Calculated properties

HSE06 predicts that Ga8 Mg1 Ni6 in R$\bar{3}$ has a density of states within about 0.4 eV of the Fermi energy of 0.251 states/eV per atom.
vdW-DF-C09 gives the point defect Vac$_\text{Pd}$ (q = 0) (6-fold site) in As2 Pd7 Te2 Zn1 in I4/mmm (supercell size: 24 atoms) a density of states within about 0.4 eV of the Fermi energy of 0.491 states/eV per atom.
HSE06 gives Al6 Nb2 Rh3 W1 in Cmmm a density of states within about 0.4 eV of the Fermi energy of 0.315 states/eV per atom, a Voigt–Reuss–Hill shear modulus of 95.93 GPa, an E$_{Hill}$ of 246.4 GPa, a Γ-point frequency of the computational cell's topmost phonon branch of 400.4 cm^-1, an energy of mixing ΔE$_{mix}$ (reference states: NbRhAl$_{2}$ and WRhAl$_{2}$, both in space group P4/mmm) of -8.213 meV atom⁻¹ and a ν$_{H}$ of 0.284.
rSCAN predicts that the point defect Li$_\text{Mg}$ in As1 Mg1 Pt5 in P4/mmm (1 out of 4) has a density of states within about 0.4 eV of the Fermi energy of 0.461 states/eV per atom.
MS1 predicts that the point defect Al$_\text{Si}$ (next to 2 Nb, 9 Si and 3 W) in Nb2 Si6 W1 in C222 (Al doping level: 16.7%) has a density of states within about 0.4 eV of the Fermi energy of 0.315 states/eV per atom.
r2SCAN gives a neutral Pt vacancy (14-fold site) in Pt3Ni4Ge4 in P3m1 (33-atom cell) a density of states within about 0.4 eV of the Fermi energy of 0.470 states/eV per atom.
AM05 gives Ge substituting for Si in Ca2Pd3Si in R-3m (25% Ge) a density of states within about 0.4 eV of the Fermi energy of 0.370 states/eV per atom.
r2SCAN gives MnCo3Al4 in P4/mmm (remark: doubtful) a density of states within about 0.4 eV of the Fermi energy of 0.360 states/eV per atom, an electron spin polarization in an energy window around E$_{F}$ of -16.29 % and a maximum local spin moment of 2.522 μB.
HSE06 gives the point defect Vac$_\text{Y}$ (q = 0) in Al1 Au6 Y1 in C2/m (supercell size: 32 atoms) a density of states within about 0.4 eV of the Fermi energy of 0.265 states/eV per atom.
PBEsol gives the point defect Vac$_\text{Yb}$ (q = 0) in Ba2 O6 Re1 Yb1 in Fm$\bar{3}$m (supercell size: 40 atoms) a density of states within about 0.4 eV of the Fermi energy of 0.859 states/eV per atom.
HSE06 gives the point defect Ca$_\text{Fe}$ (site 1 of 2) in Fe3 O4 in Amm2 (1 out of 18) (remark: doubtful: the cells may differ in a second way, such as a distortion that only some of them made, so their differences needn't come from the stated change) a density of states within about 0.4 eV of the Fermi energy of 0.022 states/eV per atom.
OFR2 predicts that Rh5 W3 in Amm2 has a density of states within about 0.4 eV of the Fermi energy of 0.756 states/eV per atom.
HSEsol gives the point defect Ru$_\text{Ti}$ in Al1 Cu2 Ti1 in Fm$\bar{3}$m (1 out of 8) a density of states within about 0.4 eV of the Fermi energy of 0.347 states/eV per atom.
PBEsol gives a neutral Zr-on-Pd antisite (next to 8 Pd and 4 Zr) in ZrPd6Bi in P4/mmm (32-atom cell) a density of states within about 0.4 eV of the Fermi energy of 0.571 states/eV per atom.
r2SCAN+SOC predicts that a neutral Pt vacancy (next to 7 Ag and 5 Pt) in Pt5Ag6 in Cm (33-atom cell) has a density of states within about 0.4 eV of the Fermi energy of 0.540 states/eV per atom.
r2SCAN predicts that the point defect Vac$_\text{Te}$ (q = 0) (next to 3 Ta) in S2 Ta1 Te2 Zr1 in P3m1 (supercell size: 24 atoms) has a density of states within about 0.4 eV of the Fermi energy of 0.354 states/eV per atom.
r2SCAN gives the point defect Ti$_\text{Hf}$ in Cu1 Hf1 Ir1 Sc1 in F$\bar{4}$3m (1 out of 8) a density of states within about 0.4 eV of the Fermi energy of 0.616 states/eV per atom.
LDA predicts that Ag1 Au1 In1 in I4mm has a density of states within about 0.4 eV of the Fermi energy of 0.286 states/eV per atom.
PBEsol gives Sr substituting for Eu in EuPt4In in F-43m (1 in 4) a density of states within about 0.4 eV of the Fermi energy of 1.230 states/eV per atom, an electron spin polarization in an energy window around E$_{F}$ of 68.10 %, a net spin magnetic moment per cell of 19.73 μB and a maximum local spin moment of 6.600 μB.
HSE06 gives Ag1 Cu3 O4 in Pmmm (remark: doubtful: a missing or small moment may come from starting with too little spin, or none) a density of states within about 0.4 eV of the Fermi energy of 0.361 states/eV per atom.
LDA predicts that the point defect Te$_\text{Se}$ in S1 Sc5 Se4 in I4/m (1 out of 12) has a density of states within about 0.4 eV of the Fermi energy of 0.540 states/eV per atom.
PBEsol predicts that the point defect Vac$_\text{In}$ (q = 0) (11-fold site) in Ba1 In6 Pt4 in P$\bar{6}$m2 (supercell size: 33 atoms) has a density of states within about 0.4 eV of the Fermi energy of 0.388 states/eV per atom.
optB86b-vdW gives the point defect Pt$_\text{Au}$ (11-fold site) in Ag7 Au4 in P$\bar{6}$m2 (1 out of 16) a density of states within about 0.4 eV of the Fermi energy of 0.288 states/eV per atom.
optB86b-vdW gives Al9 Ru2 Y3 in Immm a density of states within about 0.4 eV of the Fermi energy of 0.414 states/eV per atom.